Cu2GeS2Se (Imm2, no. 44) was studied in r²SCAN, where its average DOS within approximately ±0.4 eV of the Fermi level equals 0.083 states/eV per atom. K2CuAgHf2S6 (Amm2, no. 38) was studied in PET-OMat-S (machine-learned potential), where its formation energy per atom equals -1.22 eV per atom. The (11-20) surface of BaCu intermetallic (R-3m, no. 166) (thickness t = 6.6 Å) was studied in SG4, where its average DOS within approximately ±0.2 eV of the Fermi level equals 0.793 states/eV per atom. Within DFT-LDA, an atomically thin sheet of Hf3Ta2S2Se8 (Cm, no. 8) (2L) is found to have an average DOS within approximately ±0.2 eV of the Fermi level of 0.385 states/eV per atom. barium platinum silicide (Ba2PtSi) (R3m, no. 160) was studied in v2-sregTM, where its average DOS within approximately ±0.4 eV of the Fermi level equals 0.774 states/eV per atom. A neutral vacant Zr site (VZr) in zirconium titanium nickel silicide (ZrTi2NiSi4) (Pm, no. 6) (vs. pure elements, 32 atoms/cell) was studied in HSE (remark: doubtful: it includes the strain energy of another functional's geometry), where its defect formation energy equals 3.38 eV. tetragonal CeNbO4 (001) (thickness t = 11.2 Å) was studied in r²SCAN, where its conduction band minimum below the vacuum level equals 3.25 eV. Within GGA-PBEsol, ordered EuSe1.5S0.5 (Imm2, no. 44) is found to have a net magnetization of 2.00 μB/atom. Within HSE, a Sb-for-P substitution (SbP) (next to 1 Al and 3 Ga) in Ga6AlP2As5 (Cm, no. 8) (1/6 substitution) (remark: doubtful: it includes the strain energy of another functional's geometry) is found to have a substitutional energy of 0.85 eV. Within r2SCAN+D3(BJ), I substituting for Te (site 1 of 4) in Te2Br (Pnma) (1 in 32) is found to have a b-axis lattice constant of 4.033 Å, a lattice parameter c of 13.14 Å and an atomic volume change ΔΩ/Ω0 of 0.548 %. Within HSEsol, ordered MgS0.2Te0.8 (I-4m2, no. 119) is found to have a calculated lowest direct bandgap of 2.914 eV. Within r²SCAN, Sr2GaSbP (010) (P2_1/m, no. 11) (thickness t = 4.4 Å) is found to have an ionization potential of 3.55 eV.